First-principles data

- ScAl$_2$BC$_2$O$_2$ (space group P$\bar{3}$m1): r²SCAN average volume per atom 11.4 Å³ per atom
- Ag$_2$LuScO$_4$ (space group R$\bar{3}$m): HSE06 calculated smallest direct gap 4.14 eV
- ScBeSiAs (space group P4/nmm): r²SCAN magnetization M 0.00 μB/atom
- caesium tribromide (space group R$\bar{3}$m): r²SCAN optical dielectric constant calculated with r2SCAN 3.52
- TcH$_2$ (space group Fm$\bar{3}$m): r²SCAN magnetization M 0.00 μB/atom
- KNbWO$_6$ (space group Ima2): r²SCAN density ρ 4.81 g/cm³, formation energy with respect to competing phases -6 meV atom⁻¹, energy of cohesion 6.19 eV atom⁻¹
- LaRhSi$_2$ (space group Cmcm): r2SCAN+rVV10 density ρ 6.45 g/cm³, formation energy with respect to competing phases 6 meV atom⁻¹, energy of cohesion 5.92 eV atom⁻¹, density of states at the Fermi level 0.47 per eV per atom
- NaAgSe (space group Pca21): r²SCAN magnetization M 0.00 μB/atom
- Li$_2$Si$_7$O$_{15}$ (space group Aem2): r2SCAN, of the electrons alone, at long wavelengths double refraction 0.015, RI 1.501
- ThNiRhH (space group P$\bar{6}$m2): r²SCAN density ρ 10.81 g/cm³, formation energy with respect to competing phases 150 meV atom⁻¹, energy of cohesion 5.07 eV atom⁻¹, density of states at the Fermi level 0.64 per eV per atom
- Zr$_3$TiPb$_2$N$_2$ (space group P3m1): linear response in PBEsol dimensionless e-ph coupling constant 0.39
- sodium monophosphide (space group P2$_1$2$_1$2$_1$): r²SCAN heat of formation -0.51 eV atom⁻¹
- mercurous perrhenate (space group R$\bar{3}$): r2SCAN+rVV10 heat of formation -1.35 eV atom⁻¹
- Na$_2$Li$_7$As$_3$ (space group I4/mmm): r²SCAN heat of formation -0.73 eV atom⁻¹
- lead diiodide (space group R3m): r2SCAN+rVV10 heat of formation -0.65 eV atom⁻¹ [measured: PbI2 (P-3m1): formation enthalpy -175.48 kJ/mol, or -0.60624 eV/atom (298 K)]
- ordered Sc$_{0.75}$Ga$_{0.25}$N (space group Pm$\bar{3}$m): r2SCAN+rVV10 heat of formation -1.69 eV atom⁻¹